DFT results

Q: What does B2GP-PLYP-D3(BJ)//ωB97X-D3(BJ) give for the gas-phase dissociation Ga(NEtMe)2 → Ga(NEtMe) + NEtMe (remark: not checked against measurements)?
A: The BDE at 0 K is 1.06 eV.

Q: What does ωB97M-V//ωB97X-D3(BJ) give for the gas-phase dissociation CrO2HEt → Cr(O)HEt + O (remark: not checked against measurements; unsure, as CCSD(T) disagrees; the double hybrid and the other functionals disagree)?
A: The BDE at 0 K is 4.76 eV.

Task: estimate the ωB97M-V//ωB97X-D3(BJ) result for the splitting of SeF(g) into atomic selenium and atomic fluorine (remark: not checked against measurements).
Answer: BDE at 0 K 3.44 eV

Q: What does B2GP-PLYP-D3(BJ)//ωB97X-D3(BJ) give for the unimolecular decomposition of RuF(CO)2(g) to Ru(CO)2(g) and F(g) (remark: not checked against measurements)?
A: The BDE at 0 K is 4.57 eV.

Q: What does r2SCAN-D4//ωB97X-D3(BJ) give for the gas-phase dissociation AcOtBu → (CH3)3COCO + CH3 (parent molecule: tert-butyl acetate) (remark: not checked against measurements)?
A: The BDE at 0 K is 3.60 eV.

Task: estimate the ωB97M-V//ωB97X-D3(BJ) result for the gas-phase dissociation TiCl(NMe2)2 → TiCl(NMe2) + NMe2 (remark: not checked against measurements).
Answer: BDE at 0 K 3.46 eV

Task: estimate the B2GP-PLYP-D3(BJ)//ωB97X-D3(BJ) result for the gas-phase dissociation SiH3(OEt) → SiH3 + OEt (remark: not checked against measurements; a structure keeps a stray imaginary mode).
Answer: BDE at 0 K 4.70 eV

Task: estimate the CCSD(T)//ωB97X-D3(BJ) result for the gas-phase dissociation WCl2Br2 → WCl2Br + Br (remark: not checked against measurements).
Answer: BDE at 0 K 3.15 eV

Task: estimate the PBE0-D3(BJ)//ωB97X-D3(BJ) result for the gas-phase dissociation MoO(OMe) → MoO + OCH3 (remark: not checked against measurements).
Answer: BDE at 0 K 4.33 eV

Q: What does r2SCAN-D4//ωB97X-D3(BJ) give for the gas-phase dissociation HfCl2(OiPr) → HfCl2 + OiPr (remark: not checked against measurements)?
A: The BDE at 0 K is 5.42 eV.

Q: What does PBE0-D3(BJ)//ωB97X-D3(BJ) give for the unimolecular decomposition of CrS2(g) to CrS(g) and S(g) (remark: not checked against measurements)?
A: The BDE at 0 K is 3.21 eV.

Task: estimate the CCSD(T)//ωB97X-D3(BJ) result for the gas-phase dissociation TaFCl2 → TaCl2 + F (remark: not checked against measurements; a ground state's spin is unsure).
Answer: BDE at 0 K 6.41 eV

Q: What does PBE0-D3(BJ)//ωB97X-D3(BJ) give for the gas-phase dissociation InMe(OiPr) → In(OiPr) + CH3 (remark: not checked against measurements)?
A: The BDE at 0 K is 0.68 eV.

Task: estimate the r2SCAN-D4//ωB97X-D3(BJ) result for the gas-phase dissociation EtCHO → CH2CHO + CH3 (parent molecule: propanal) (remark: not checked against measurements).
Answer: BDE at 0 K 3.15 eV

Task: estimate the ωB97M-V//ωB97X-D3(BJ) result for the gas-phase dissociation Ta(NtBu)(OH) → Ta(NtBu) + OH (remark: not checked against measurements; spin-contaminated).
Answer: BDE at 0 K 5.12 eV

Q: What does B2GP-PLYP-D3(BJ)//ωB97X-D3(BJ) give for the gas-phase dissociation MoCpH2 → MoCpH + H (remark: not checked against measurements; a ground state's spin is unsure)?
A: The BDE at 0 K is 2.64 eV.